First-principles data

Crystal & Space group & Method & Remark & Formation energy [eV/atom] \\
\hline
trigonal Co$_{3}$Fe$_{7}$ & P3m1 & MACE-MPA-0 (machine-learned potential) & - & 0.1 \\
orthorhombic Mn$_{3}$Ni$_{5}$ & Cmmm & DFT-r2SCAN & doubtful: it includes the strain energy of another functional's geometry & -0.2 \\
monoclinic Ba$_{2}$Li$_{4}$S$_{5}$SeSn$_{2}$Te$_{2}$ & Cm & DFT-r2SCAN & doubtful: it includes the strain energy of another functional's geometry & -1.3 \\
orthorhombic Cs$_{3}$I$_{2}$ORb & Immm & DFT-PBEsol & - & -1.4 \\